Crystal & Space group & System & Functional & Result \\
\hline
trigonal HfTi$_2$Te$_6$ & P-31m & - & HISS & density of states within about 0.2 eV of the Fermi level 0.177 states/eV per atom \\
rhombohedral Ti$_2$In$_2$N & R-3m & (11-20) face, 6.2 Å thick film & AM05 & density of states within about 0.2 eV of the Fermi level 0.638 states/eV per atom \\
tetragonal TiTe$_4$ & P4/mcc & - & r2SCAN meta-GGA & density of states within about 0.2 eV of the Fermi level 0.270 states/eV per atom \\
TaCo4Ga3 & I4/mmm & (100) surface, 6.1 Å film & r2SCAN+rVV10 & density of states within about 0.2 eV of the Fermi level 0.532 states/eV per atom; spin polarisation near the Fermi level -23.16 %; largest spin moment on one atom 1.160 μB \\